alpha-PbCl2-type MnF$_2$, neutral $\mathrm{V_{F}}$ (3-fold site), 24 atoms per supercell; r2SCAN+rVV10 (remark: not the ground state); total magnetization of the cell: 39 μ_B; maximum spin magnetic moment on a single atom: 4.473 μ_B
KCl3 (space group P-1), S substituting for Cl (4-fold site), 1 in 24; DFT (PBEsol); total magnetization of the cell: 1 μ_B; maximum spin magnetic moment on a single atom: 0.418 μ_B
monoclinic ordered Hf$_{0.5}$Zr$_{0.5}$S$_{1.5}$Te$_{0.5}$ (space group P2/m, No. 10), $\mathrm{Nb_{Hf}}$ (4-fold site), site fraction 1/4; r2SCAN+D3(BJ)-ATM (remark: doubtful); total magnetization of the cell: 0.250 μ_B; maximum spin magnetic moment on a single atom: 0.223 μ_B
rock-salt SnSe (space group Fm-3m), Co substituting for Sn, 3.7% Co; r2SCAN meta-GGA (remark: doubtful: the moment doesn't fit the electron count, so bands are partly filled on this k-mesh); total magnetization of the cell: 2.5 μ_B; maximum spin magnetic moment on a single atom: 2.238 μ_B